Calculated properties

According to ωB97M-V//r2SCAN+rVV10, clean Si₀.₅Ge₀.₅(100)-p(2×2) with buckled dimers and adsorbed N₂ (coverage 0.82 per nm², intact) (remark: the same calculation in r2SCAN+rVV10 missed its lab check; one random arrangement of the alloy) has an E_ad (negative values indicate attraction to the surface) of -0.06 eV. According to RPBE//rev-vdW-DF2, the SiBr₂(CH₃)₂ adsorbate on Mo(110) (remark: the same calculation in rev-vdW-DF2 missed its lab check) has an adsorption energy, with more negative values meaning stronger binding of 0.15 eV and a formation energy (gas-phase reference states: CH₄, SiH₄, HBr, H₂) of -0.80 eV. At the rev-vdW-DF2 level, EtI adsorbed on Ru(0001), with a quarter layer of O in hcp hollows (2×2) (coverage 0.99 per nm², intact) (remark: not checked against measurements) shows an E_ad (negative values indicate attraction to the surface) of -1.26 eV. According to ωB97M-V//r2SCAN+rVV10, BCl₃ adsorption complex on hydroxylated wz-ZnO(101̄0) (3.0 terminal OH/nm², 3.0 bridging OH/nm², 3.0 H₂O/nm²) (coverage 0.75 per nm², intact) (remark: not checked against measurements; at best metastable, as a reacted form is lower in r2SCAN+rVV10; a bond of the surface opens) has an E_ad (negative values indicate attraction to the surface) of -1.96 eV. According to RPBE-D3//r2SCAN+rVV10, BuOH adsorbed on amorphous HfO2 with 6.7 OH per nm² (coverage 0.84 per nm², intact) (remark: not checked against measurements; one small patch, and a learned potential made the glass) has an E_ad (negative values indicate attraction to the surface) of -1.16 eV. According to HSE06-D3//r2SCAN+rVV10, atomic F adsorbed on hydroxylated α-Al2O3(0001), with 5.1 terminal OH and 5.1 bridging OH per nm² (coverage 0.73 per nm²) (remark: not checked against measurements; the gap nearly closes, so it's sensitive to the cell and method; a bond of the surface opens) has an E_ad (negative values indicate attraction to the surface) of -1.76 eV and an E_ads (vs. ½ F₂) of -0.99 eV. According to rev-vdW-DF2, CH4 adsorbed on Al-terminated θ-CuAl2(001) precovered with 4.1 CH3 per nm² (1.46 nm² cell) (remark: this method missed its lab check on clean surfaces; the surface itself rearranges) has an adsorption energy, with more negative values meaning stronger binding of -0.21 eV and an adsorption energy difference from the bare surface (positive if weaker) of -0.08 eV. According to RPA@PBEsol//r2SCAN+rVV10, HCl adsorbed on F-bearing α-quartz SiO₂(0001) (9.7 F per nm²) (coverage 0.70 per nm², intact) (remark: not checked against measurements) has an E_ad (negative values indicate attraction to the surface) of -0.13 eV. At the r2SCAN+rVV10 level, Ta(NtBu)(NEt2)3 adsorbed on TiN(111), with a full layer of NH in the places of the next N (coverage 0.68 per nm², intact) (remark: not checked against measurements; an idealized termination) shows an E_ad (negative values indicate attraction to the surface) of -1.16 eV. At the RPBE-D3//r2SCAN+rVV10 level, InMe3 adsorbed on bare anatase TiO2(101) (coverage 0.86 per nm², intact) (remark: not checked against measurements) shows an E_ad (negative values indicate attraction to the surface) of -1.02 eV. According to ωB97M-V//r2SCAN+rVV10, AlCl₃ adsorbed on F-terminated Si(111), with one F on each top Si atom (coverage 0.87 per nm², intact) (remark: not checked against measurements; an idealized termination; counts from the monomer, though the vapour can be largely dimers) has an E_ad (negative values indicate attraction to the surface) of -0.59 eV. According to r2SCAN+rVV10, HfBr₄ adsorbed on amorphous Si₃N₄ (NH₂: 4.3 nm⁻², NH: 4.3 nm⁻²) (coverage 0.86 per nm², intact) (remark: not checked against measurements; one small patch, and a learned potential made the glass; the surface is metastable, as it has a lower form; at best metastable, as a reacted form is lower in r2SCAN+rVV10) has an E_ad (negative values indicate attraction to the surface) of -2.03 eV. According to rev-vdW-DF2, the CO adsorbate on Rh(211) (remark: this method missed its lab check) has an adsorption energy, with more negative values meaning stronger binding of -2.17 eV and an E_f [CH₄(g)/H₂O(g)/H₂(g) reference] of 0.58 eV. According to optB88-vdW//rev-vdW-DF2, atomic F adsorbed on Al-terminated RuAl(100) precovered with 16.7 F per nm² (1.07 nm² cell) (remark: the same calculation in rev-vdW-DF2 missed its lab check on clean surfaces; the surface itself rearranges; the search may have missed a lower arrangement of the layer) has an adsorption energy, with more negative values meaning stronger binding of -4.60 eV and an adsorption energy difference from the bare surface (positive if weaker) of 1.37 eV. According to r2SCAN+rVV10, S(ads) on bare Cu(111), atomic adsorption (coverage 1.14 per nm²) (remark: this method missed its lab check) has an E_ad (negative values indicate attraction to the surface) of -4.73 eV. According to ωB97M-V//r2SCAN+rVV10, AlCl₃ adsorbed on the clean InAs(110) surface (coverage 0.64 per nm², intact) (remark: the same calculation in r2SCAN+rVV10 missed its lab check; counts from the monomer, though the vapour can be largely dimers) has an E_ad (negative values indicate attraction to the surface) of -2.17 eV.